DFT results

According to r²SCAN, Va_Bi (q = 0) in BiScS3 (R3c, #161) (Bi-rich) has a formation energy of 3.67 eV.
According to r2SCAN+U, Va_O (q = 0) in ScCrTeO6 (P-31c, #163) (O-rich) has a formation energy of 3.65 eV.
According to r²SCAN, Va_N (q = 0) in Zr3C2N (P-3m1, #164) (N-rich) has a formation energy of 3.29 eV.
According to r²SCAN, Va_S (q = 0) in Li2SrSiS4 (I-42m, #121) (S-rich) has a formation energy of 3.47 eV.
At the r²SCAN level, a neutral Ga vacancy in DyPtGa2 (Cmcm) (Ga-rich) shows a formation energy of 2.09 eV.
At the r2SCAN+rVV10 level, Va_Ag (q = 0) in YAg3Te3 (R-3, #148) (Ag-rich) shows a formation energy of 0.40 eV.
At the r²SCAN level, Va_Tm (q = 0) in Tm3RuZn2 (P4/mmm, #123) (Tm-rich) shows a formation energy of 2.37 eV.
At the r2SCAN+rVV10 level, Va_Hf (q = 0) in HfGeSe3 (Pnma, #62) (Hf-rich) shows a formation energy of 6.62 eV.
According to r2SCAN+rVV10, a neutral S vacancy in NaNdS2 (R-3m) (S-rich) has a formation energy of 5.15 eV.
At the r²SCAN level, Va_N (q = 0) in HfTi2N (Cmmm, #65) (N-rich) shows a formation energy of 4.57 eV.
At the r2SCAN+rVV10 level, Va_Te (q = 0) in BaY2Te4 (Pnma, #62) (Te-rich) shows a formation energy of 3.95 eV.
According to r²SCAN, a neutral O vacancy in MgMnO3 (R-3) (O-rich) has a formation energy of 3.84 eV.
At the r²SCAN level, Va_S (q = 0) in olivine-type Mg2SiS4 (S-rich) shows a formation energy of 3.09 eV.
According to GGA-PBEsol, Va_In (q = 0) in DyPt2In (P63/mmc, #194) (In-rich) has a formation energy of 2.33 eV.
According to r2SCAN+rVV10, a neutral Hg vacancy in Tl2Hg5Te8 (I-4m2) (Hg-rich) has a formation energy of 0.97 eV.
According to r²SCAN, Va_Zn (q = 0) in ordered Mg0.5Zn0.5SnO3 (R3, #146) (Zn-rich) has a formation energy of 6.86 eV.
At the r²SCAN level, Va_Mg (q = 0) in AcMg6Au4 (P-6m2, #187) (Mg-rich) shows a formation energy of 1.27 eV.
At the r²SCAN level, Va_Ni (q = 0) in nickel orthogermanate (Fd-3m, #227) (Ni-rich) shows a formation energy of 3.85 eV.
According to r²SCAN, Va_Ag (q = 0) in SVPO (C2/m, #12) (Ag-rich) has a formation energy of 1.10 eV.
According to r²SCAN, Va_Nb (q = 0) in SrNb2O4 (Pbcm, #57) (Nb-rich) has a formation energy of 3.69 eV.
According to r2SCAN+rVV10, Va_Cd (q = 0) in KCd2Sb2 (P4/nmm, #129) (Cd-rich) has a formation energy of 0.14 eV.
At the r²SCAN level, Va_Fe (q = 0) in Fe8Co2Ga (C2/m, #12) (Fe-rich) shows a formation energy of 1.59 eV.
According to r2SCAN+rVV10, Va_Te (q = 0) in K6MnTe4 (P63mc, #186) (Te-rich) has a formation energy of 4.16 eV.
At the HSE level, Va_O (q = 0) in ilmenite magnesium titanium trioxide (O-rich) shows a formation energy of 6.15 eV.